Computed values

Formula	Case	Theory	Effective number of nearest neighbors of N	d_mean(N), bond length [Å]
layered hexagonal (held flat) Al0.83Sc0.17N with La on 2.08% of the cation sites	stress-free, one quasi-random Al39Sc8LaN48 cell	r2SCAN+rVV10	4.5	1.984
wurtzite Al0.75Sc0.25N with Mg on 12.5% of the cation sites and compensating vacancies on 4.17% of the N sites	zero pressure, one Al30Sc12Mg6N46 SQS	r2SCAN+rVV10	3.8	1.938
planar-constrained hexagonal h-GaN with 16.7% of the cations replaced by Ca and 16.7% by Hf	zero pressure, one Ga32Ca8Hf8N48 SQS	r2SCAN+rVV10	3.8	2.038
gallium-doped wurtzite Al0.67Sc0.33N (8.33% of cation sites)	(0001) growth plane, -1% biaxial strain, disorder represented by a single quasi-random Al28Sc16Ga4N48 supercell	r2SCAN+rVV10	3.8	1.944
wurtzite GaN co-doped with Mg (25% of cation sites) and Si (25% of cation sites)	zero pressure, one Ga24Mg12Si12N48 SQS	r2SCAN+rVV10	3.5	1.885
HfO2:Ta,N (P21/c monoclinic) with 3.12% cation-site Ta and 1.56% anion-site N	zero pressure, one Hf31TaO63N SQS	r2SCAN+rVV10	3.6	2.114
wurtzite AlN co-doped with Ca (16.7% of cation sites) and Si (16.7% of cation sites)	(0001) growth plane, -3% biaxial strain, disorder represented by a single quasi-random Al32Ca8Si8N48 supercell	r2SCAN+rVV10	3.3	1.847
zinc blende Al0.67Sc0.33N with B on 16.7% of the cation sites	stress-free, one quasi-random Al24Sc16B8N48 cell	r2SCAN+rVV10	2.7	1.761
wurtzite AlN with Zn on 16.7% of the cation sites and Zr on 16.7% of the cation sites	(0001) film at -3% biaxial strain, one quasi-random Al32Zn8Zr8N48 cell	r2SCAN+rVV10	3.8	1.914
wurtzite Al0.75Sc0.25N with Be on 12.5% of the cation sites and compensating vacancies on 4.17% of the N sites	zero pressure, one Al30Sc12Be6N46 SQS	r2SCAN+rVV10	3.7	1.896
B1-phase AlN with Ca occupying 16.7% and Ta occupying 8.33% of cation sites	zero pressure, one Al36Ca8Ta4N48 SQS	r2SCAN+rVV10	5.1	2.059
gadolinium-doped wurtzite Al0.83Sc0.17N (8.33% of cation sites)	zero pressure, one Al36Sc8Gd4N48 SQS	r2SCAN+rVV10	3.7	1.937
wurtzite AlN with Ca on 16.7% of the cation sites and Zr on 16.7% of the cation sites	(0001) film at +3% biaxial strain, one quasi-random Al32Ca8Zr8N48 cell	r2SCAN+rVV10	3.5	1.972
wurtzite AlN with Mg on 8.33% of the cation sites and Hf on 8.33% of the cation sites	(0001) film at +1% biaxial strain, one quasi-random Al40Mg4Hf4N48 cell	r2SCAN+rVV10	3.9	1.922
B1-phase GaN with Zn occupying 16.7% and Nb occupying 8.33% of cation sites	zero pressure, one Ga36Zn8Nb4N48 SQS	r2SCAN+rVV10	5.7	2.116
wurtzite AlN with Li on 12.5% of the cation sites and Hf on 25% of the cation sites	stress-free, one quasi-random Al30Hf12Li6N48 cell	r2SCAN+rVV10	3.8	1.946